Simulation summary

| Crystal | Space group | System | Functional | Result |
|---|---|---|---|---|
| NbTaK2O6 | P4/mmm | - | PET-MAD-S 1.6 (machine-learned potential) | volume 12.8 Å³ per atom |
| NiPtCoCu | Pmmm | biaxial ε_∥ = +0.75%, (100) plane | EAM (force field) | energy relative to the unstrained cell 0.614 meV/atom; mean in-plane stress, positive in tension 1.097 GPa |
| Ga5PAs3Sb | R3m | - | GGA-PBEsol | bulk modulus 66 GPa |
| VCl2 | C2/m | biaxial ε_∥ = -3%, (001) plane | WC | magnetic moment 0.00 μB per atom |